DFT results

compound & space group & system & functional & remark & result \\
\hline
rutile VO2 & P42/mnm & (100) surface, 9.1 Å film & DFT-PBEsol & - & density of electronic states g(E) within roughly 0.2 eV on either side of the Fermi level 0.415 states/eV per atom; spin polarization near the Fermi level 87.27 %; highest spin magnetic moment among all atomic sites 1.338 Bohr magnetons \\
(100) tetragonal ThNi$_{2}$P$_{2}$ surface & No. 129 & thickness t = 6.1 Å & DFT-PBEsol & - & density of electronic states g(E) within roughly 0.2 eV on either side of the Fermi level 0.621 states/eV per atom \\
hexagonal RbSn$_{3}$ & No. 194 & - & DFT-PBEsol & doubtful & density of electronic states g(E) within roughly 0.2 eV on either side of the Fermi level 0.483 states/eV per atom \\
(11$\bar{2}$0) trigonal Al$_{2}$Cu surface & No. 164 & thickness t = 7.1 Å & r2SCAN+rVV10 & doubtful & density of electronic states g(E) within roughly 0.2 eV on either side of the Fermi level 0.466 states/eV per atom \\